Calculated properties

Task: estimate the transition-state theory on HSE06-D3(BJ)//r²SCAN+rVV10 with a ωB97M-V cluster correction result for the etch step (*Si)(*SiH)2SiF + HF(g) + HF(g) → (*Si)(*SiH)SiF2 + *SiH2 + HF(g) (HF breaking the Si-Si chain bond, with a second HF as the proton's relay) on H-covered Si(110) with one adatom bound to each topmost Si (1.25 nm² cell) (remark: r2SCAN+rVV10 missed its lab check on barriers; a lower path may exist).
Answer: log10 of the rate constant of crossing the barrier in s⁻¹ (from the adsorbed state, 25 °C) -26.4, log10 of the rate constant of crossing the barrier in s⁻¹ (from the adsorbed state, 250 °C) -10.2 and log10 of the rate constant of crossing the barrier in s⁻¹ (from the adsorbed state, 600 °C) -1.7

Task: estimate the PBEsol ΔSCF on r²SCAN+rVV10 geometries result for a surface Co atom (bonded to 6 Si, and to C of the adsorbate; 0.5 Å below the adsorbate-free surface's top heavy atom) beside reacted CF2 (split into CF (on Co and Si) and F (on Si)) on clean CoSi2(111) with the surface stacking sequence Si/Co/Si (coverage 0.91 per nm²) (remark: its lab check passed, but had no case like this; its calibration, in a metal, may not carry over; other products may be lower).
Answer: core-level Co 2p3/2 binding energy (from the Fermi level, calibrated to one measured line) 778.32 eV

Task: estimate the DFT-r2SCAN result for an In atom (neighbours O at 2.04, 2.08, 2.11 and 2.13 Å; nearest metal Ga at 3.24 Å; 5.83 Å from the defect) at an O vacancy (charge +1; the missing O was bonded to 1 In, 1 Ga and 1 Zn; nearest metals In at 2.2 Å, Ga at 2.5 Å, Zn at 2.6 Å, Zn at 2.7 Å and In at 3.4 Å) in amorphous mixed oxide of indium, gallium and zinc in the atomic proportions 3:2:1 (remark: a learned potential made the glass; it may ionize in a larger cell; this form is never the stable one in HSE06).
Answer: net s spin on the atom (in its PAW sphere) 0.007 electrons, net p spin on the atom (in its PAW sphere) 0.001 electrons and net d spin on the atom (in its PAW sphere) 0.000 electrons

Q: What does a collision-limit estimate on ωB97M(2)//PBE0-D3(BJ) give for the gas-phase reaction GaMe2(tBu) → GaMe2 + tBu (remark: not checked against measurements)?
A: The log10 of an upper bound on the high-pressure rate constant in s⁻¹ (200 °C) is -11.3, the log10 of an upper bound on the high-pressure rate constant in s⁻¹ (300 °C) is -6.0 and the log10 of an upper bound on the high-pressure rate constant in s⁻¹ (400 °C) is -2.3.

Task: estimate the ωB97M-V/SMD//B3LYP-D4 result for Si–N bond cleavage in Si(NH2)2F-NHSiH3 (silicon nitride cluster model) via acid hydrolysis with aqueous H3O⁺ (4 further explicit waters, etchant at 1 mol/L, associative path) (remark: this method missed its lab check).
Answer: electronic energy of the reactant complex relative to the separated reactants -65.6 kJ/mol, electronic energy of the first transition state relative to the separated reactants (Si-O forms) -56.5 kJ/mol, electronic energy of the first intermediate relative to the separated reactants (adduct) -94.2 kJ/mol, electronic energy of the second transition state relative to the separated reactants (H transfer) -90.2 kJ/mol, electronic energy of the third transition state relative to the separated reactants (H transfer) -84.6 kJ/mol and electronic energy of the third intermediate relative to the separated reactants (adduct) -135.8 kJ/mol

Task: estimate the DFT-r2SCAN result for Y_Si in α-quartz silicon dioxide (P3221) (charge -1, atom: O with 1 Si at 1.57 Å and 1 Y at 2.09 Å, 2.1 Å from the defect).
Answer: Bader charge of O (ground state) -1.53 e and change in the Bader charge of O (from the perfect crystal) 0.09 e

Task: estimate the r²SCAN + Boltzmann transport with a constant mean free path result for Zr5AlSn3 (P63/mcm) (r2SCAN structure) (remark: not checked against measurements).
Answer: transverse orbital magnetoresistance Δρ/ρ (averaged over three axes, with field times mean free path at 100 T nm) 4.5 %, transverse orbital magnetoresistance Δρ/ρ (averaged over three axes, with field times mean free path at 1000 T nm) 89 %, longitudinal orbital magnetoresistance Δρ/ρ (averaged over three axes, with field times mean free path at 100 T nm) 1.9 % and longitudinal orbital magnetoresistance Δρ/ρ (averaged over three axes, with field times mean free path at 1000 T nm) 27 %

Q: What does harmonic transition-state theory on rev-vdW-DF2 give for the dissociation step c-CH(SiH2)CHCHCHCH(ad) → c-C5H5(ad) + SiH2(ad) on the Si-terminated (011) facet of PtSi (axis convention b < a < c) (remark: this method missed its lab check on barriers; a much lower path may exist)?
A: The log10 of the forward rate constant in s⁻¹ (200 °C) is 1.5, the log10 of the forward rate constant in s⁻¹ (300 °C) is 3.7, the log10 of the forward rate constant in s⁻¹ (400 °C) is 5.3 and the log10 of the backward rate constant in s⁻¹ (300 °C, per site at unit coverages) is 7.7.

Q: What does DFT-r2SCAN give for one F atom replacing one O atom in amorphous Ga-Zn oxide (Ga:Zn atomic ratio 2:1) (at an O site originally bonded to Ga at 1.85 Å, Ga at 2.03 Å, Zn at 2.12 Å, Zn at 2.15 Å, Fermi level at the conduction band minimum, against ½F2 and ½O2) (remark: a learned potential made the glass; not checked against measurements; one site in one model; includes a lasting rearrangement of the glass)?
A: The formation energy (charge -1) is 0.77 eV.

Q: What does PBE0-D3(BJ) give for the gas-phase reaction Hf(MeCp)(NEtMe)3 → Hf(MeCp)(NEtMe)2 + NEtMe?
A: The Hf-N distance to the leaving ligand in the reactant is 2.055 Å, the total Wiberg-Mayer bond order to the leaving ligand is 0.92, the relaxed force constant of the bond that breaks is 274 N/m, the Bader charge on the leaving ligand in the reactant is -0.62 e and the electronic dissociation energy to unrelaxed fragments is 398 kJ/mol.

Q: What does HSE06-D3(BJ)//r²SCAN+rVV10 give for an inhibitor layer of ethanol (bound by EtOH + OH* → C2H5O* + H2O) on Mo native oxide, modeled as a-MoO3 with 4.1 OH/nm² (1.46 nm² cell) (remark: r2SCAN+rVV10 missed its lab check on layers' densities and losses; one patch of a glass that a learned potential made)?
A: The saturation coverage (until sites run out or further molecules gain over 0.6 eV less than the first) is 3.4 molecules per nm².

Task: estimate the r²SCAN+rVV10 result for one CH4 molecule in amorphous SiCN:H with a hydrogen content of 21 at.% (simulation cell Si46N32C26H28) (at one cell's bottleneck, in a ring of 8 Si, 4 C and 4 N atoms, centred 1.51 Å from the nearest atom of the undisturbed glass, closest contact H to H 1.81 Å, at the transition state) (remark: the glass is a bond-switching model; for the intact gas, which may also react with the glass).
Answer: Bader charge of the molecule -0.04 e, longest bond length in the molecule 1.094 Å, largest displacement of an atom of the glass 0.64 Å and strain energy of the glass 1.02 eV

Task: estimate the ωB97M-V//ωB97X-D3(BJ) result for the gas-phase dissociation CH2=NH → H2CN + H (parent molecule: methanimine) (remark: not checked against measurements).
Answer: bond dissociation energy at 0 K 3.70 eV

Q: What does rev-vdW-DF2 give for CH3NCH2(ads) → CH3NCH(ads) + H(ads) on the Mo(111) surface (remark: this method missed its lab check)?
A: The activation barrier from the adsorbed reactant is 0.51 eV and the energy of the transition state relative to the gas-phase reactant is -1.81 eV.

Task: estimate the PBEsol ΔSCF on r²SCAN geometries result for Ti_i in monoclinic hafnia (P21/c) (charge +4, atom: O with 1 Ti at 1.83 Å and 3 Hf at 2.22 to 2.26 Å, 1.8 Å from the defect) (remark: such values missed their lab check).
Answer: core-level O 1s binding-energy shift (relative to the same site in the perfect crystal) 1.99 eV and core-level O 1s binding-energy shift (relative to the mean over O's sites in the perfect crystal) 1.75 eV

Q: What does transition-state theory with Eckart tunneling on PW6B95-D3(BJ)//ωB97X-D3(BJ) give for the gas-phase abstraction Ni(acac)2 + Cl → Ni(CH3C(O)CHC(CH2)O)(acac) + HCl (acac: acetylacetonate) (remark: not checked against measurements; a ground state's spin is unsure)?
A: The log10 of the rate constant in cm³ molecule⁻¹ s⁻¹ (100 °C, high-pressure limit) is -9.5, the log10 of the rate constant in cm³ molecule⁻¹ s⁻¹ (200 °C, high-pressure limit) is -9.7, the log10 of the rate constant in cm³ molecule⁻¹ s⁻¹ (300 °C, high-pressure limit) is -10.0 and the log10 of the rate constant in cm³ molecule⁻¹ s⁻¹ (400 °C, high-pressure limit) is -10.3.

Task: estimate the optB88-vdW//rev-vdW-DF2 result for the reaction H2* → 2 H* on Ru(0001) precovered with 2.5 chd per nm² (1.59 nm² cell, chd: 1,3-cyclohexadiene) (remark: the same calculation in rev-vdW-DF2 missed its lab check on clean surfaces' barriers; an adsorbed state may be short-lived).
Answer: activation barrier from the adsorbed reactant 0.02 eV

Q: What does r²SCAN on HSE06 geometries give for the V_C-V_C complex in 4H-silicon carbide (P63mc) (4H polytype, charge +1, spin 1/2, on the hexagonal site of C and the quasi-cubic site of C, about Cs symmetry, nucleus: Si with 4 C at 1.88 to 1.90 Å, 3.05 Å from the atom with the most spin, mean of 2 alike) (remark: the isotropic part lacks core polarization)?
A: The isotropic ²⁹Si hyperfine coupling a is -21.3 MHz and the axial ²⁹Si hyperfine coupling b (A∥ = a + 2b) is -2.53 MHz.

Q: What does DFT-HSE06 give for a missing As atom near the interface of Al2O3 on In0.5Ga0.5As(001) terminated by cations (4.8 Å into the In0.5Ga0.5As from interface 2, the lower cation-terminated (001) face of In0.5Ga0.5As against Al2O3, at a site bonded to 2 Ga + 2 In) (remark: one site in one model; one charge is only metastable; this method missed its lab check; includes rebonding)?
A: The mass-weighted displacement ΔQ between the charge states (+1/-1) is 15.9 amu^½ Å.

Task: estimate the optB88-vdW//rev-vdW-DF2 result for the dissociation step HI(a) → H(a) + I(a) on TiAl(110) (γ phase, Al termination) (remark: not checked against measurements).
Answer: reaction energy (each species adsorbed separately) -1.74 eV

Task: estimate the DFT-HSE06 result for wurtzite ZnO with Ca on 33.3% of the cation sites (stress-free, one quasi-random Zn32Ca16O48 cell, single domain) (remark: the same calculation in r2SCAN+rVV10 missed its lab check).
Answer: piezoelectric constant d33 38.7 pm/V, piezoelectric constant d31 -15.7 pm/V, piezoelectric constant d15 -9.9 pm/V and piezoelectric constant d33,f of a clamped film (along c) 14.47 pm/V

Task: estimate the DFT-HSE06 result for Hf_Al in alpha-aluminum oxide (charge 0, spin 1/2, about C3 symmetry, nucleus: Al with 6 O at 1.86 to 2.00 Å, 2.78 Å from the atom with the most spin) (remark: the isotropic part lacks core polarization).
Answer: isotropic ²⁷Al hyperfine coupling a -5.62 MHz and axial ²⁷Al hyperfine coupling b (A∥ = a + 2b) 1.14 MHz

Q: What does HSE06 ΔSCF on r²SCAN geometries give for an O atom (of a hydroxyl; neighbours Ga at 1.87 Å (which has 4 O), Ga at 2.11 Å (6 O), Ga at 2.22 Å (5 O); H at 1.008 Å; 1.01 Å from the defect) at an O vacancy holding two H (charge +2; as one H on metal and a hydroxyl; the missing O was bonded to 1 In and 2 Ga; nearest metals Ga at 1.6 Å, Ga at 2.0 Å, In at 2.6 Å, Ga at 3.2 Å and Ga at 3.3 Å) in amorphous mixed oxide of indium, gallium and zinc in the atomic proportions 1:4:1 (remark: a learned potential made the glass; without the cell's charged background, about 0.2 eV higher per unit of positive charge)?
A: The core-level O 1s binding-energy shift (relative to its element's mean in the defect-free film) is 1.27 eV.

Task: estimate the r²SCAN+rVV10 result for a polar tetragonal (P4mm) BaTiO3(001) slab between the (001) faces of two short-circuited iridium electrodes (16 cation planes thick, ending in TiO2 below and BaO above, fcc Ir strained to fit the film, abrupt single-domain model, polarized away from the top interface, planes counted from the interface that the polarization points away from) (remark: not checked against measurements).
Answer: out-of-plane polar cation-anion offset in cation plane 7 0.11 Å, out-of-plane polar cation-anion offset in cation plane 8 0.13 Å, out-of-plane polar cation-anion offset in cation plane 9 0.10 Å, out-of-plane polar cation-anion offset in cation plane 10 0.12 Å, out-of-plane polar cation-anion offset in cation plane 11 0.09 Å and out-of-plane polar cation-anion offset in cation plane 12 0.11 Å

Q: What does HSE06 on r²SCAN+rVV10 geometries give for t-phase Hf0.5Zr0.5O2 (space group P42/nmc) with 25 cation% Ce (stress-free, one quasi-random Hf12Zr12Ce8O64 cell) (remark: not checked against measurements)?
A: The highest filled level relative to the polar Pca21 phase's (aligned at the anions) is -0.08 eV and the lowest empty level relative to the polar Pca21 phase's (aligned at the anions) is -0.01 eV.

Q: What does LAK with a full core hole on r²SCAN geometries give for an O atom (neighbours Zn at 1.91 Å (which has 4 O), Zn at 2.00 Å (4 O), Zn at 2.03 Å (5 O), In at 2.12 Å (5 O)) in amorphous mixed oxide of indium, gallium and zinc in the atomic proportions 5:1:3 (defect-free, quenched sample 1, 1 eV broadening, energy scale calibrated to ZnO's measured peak) (remark: such values missed their lab check; a learned potential made the glass)?
A: The onset of the O K-edge absorption (where the cross-section reaches 0.25 Mb) is 532.02 eV, the centroid of the O K-edge absorption (over 528 to 548 eV) is 538.53 eV, the peak energy of the O K-edge absorption (1st of 2 peaks) is 534.7 eV and the peak energy of the O K-edge absorption (2nd of 2 peaks) is 544.5 eV.

Task: estimate the transition-state theory on r²SCAN+rVV10 result for the reaction [C2H3O2]* + Mo(NtBu)2(NMe2)2 → NMe2* + [C2H3O2]Mo(NtBu)2(NMe2)* (Mo(NtBu)2(NMe2)2 = bis(tert-butylimido)bis(dimethylamido)molybdenum) at a full inhibitor layer of acetic acid (bound by AcOH → C2H3O2* + ½ H2; 5.6 per nm²), less one molecule per cell, on bare TiN(100) surface (1.78 nm² cell, gas at 10 Pa) (remark: not checked against measurements; other bonds change too; with estimated vibrations).
Answer: Arrhenius activation energy of the reaction from the adsorbed state (250 °C) 2.09 eV, log10 of the prefactor of the reaction from the adsorbed state in s⁻¹ (250 °C) 8.6, log10 of the rate constant of the reaction from the adsorbed state in s⁻¹ (250 °C) -11.5, log10 of the reverse rate constant in s⁻¹ (250 °C) 0.8 and log10 of the forward rate per site in s⁻¹, ignoring the reverse reaction (250 °C) -17.3

Q: What does r²SCAN on HSE06 geometries give for V_O in baddeleyite (zirconium dioxide) (charge +1, spin 1/2, on the O site with 3 Zr at a mean 2.09 Å, about C1 symmetry, nucleus: O with 4 Zr at 2.10 to 2.28 Å, 4.98 Å from the atom with the most spin) (remark: in a test radical the isotropic part was over 25% off the all-electron value)?
A: The isotropic ¹⁷O hyperfine coupling a is -6.34 MHz and the axial ¹⁷O hyperfine coupling b (A∥ = a + 2b) is -1.37 MHz.

Task: estimate the PBEsol + dilute-defect thermodynamics result for Al_i in Zr4Al3 (P6/mmm) (Al-Al dumbbell on Al's site, oriented about ⟨112⟩) (remark: not checked against measurements).
Answer: effective (Arrhenius) formation energy at 300 °C (stoichiometric crystal) 4.19 eV, effective (Arrhenius) formation energy at 300 °C (0.2 at.% excess Al) 3.38 eV and effective (Arrhenius) formation energy at 300 °C (0.2 at.% excess Zr) 5.00 eV

Q: What does DFT-r2SCAN give for cubic SiC (3C, F-43m) doped with 4.5×10²⁰ cm⁻³ Ge (0.926% of the C sites) (periodic array of neutral dopants, at the undoped r2SCAN lattice, no spin-orbit coupling) (remark: not checked against measurements)?
A: The dopant scattering potential for electrons (rms matrix element times cell volume, between states 1.44 Å⁻¹ apart and 0.00 eV from the band edge) is 59 eV Å³.

Task: estimate the PBEsol on rescaled r²SCAN geometries result for migration of the H interstitial in osmium (Os) (P63/mmc) (remark: the same calculation in r2SCAN missed its lab check on activation energies).
Answer: migration barrier for diffusion in three dimensions (without zero-point energy) 0.79 eV and migration barrier for diffusion in three dimensions (with zero-point energy from r2SCAN) 0.86 eV

Q: What does harmonic transition-state theory on r²SCAN+rVV10//rev-vdW-DF2 give for the elementary step CH2N(CH2)CHC(CH2)O* + * → CH2NCHC(CH2)O* + CH2* on Cu(111) (remark: the same calculation in rev-vdW-DF2 missed its lab check on barriers)?
A: The log10 of the forward rate constant in s⁻¹ (200 °C) is 1.3, the log10 of the forward rate constant in s⁻¹ (300 °C) is 3.5, the log10 of the forward rate constant in s⁻¹ (400 °C) is 5.1 and the log10 of the backward rate constant in s⁻¹ (300 °C, per site at unit coverages) is 5.0.